[r2SCAN+rVV10] TaMoS2Se2 (No. 187): electronic DOS in a window of about ±0.2 eV centered on the Fermi energy = 0.454 states/eV per atom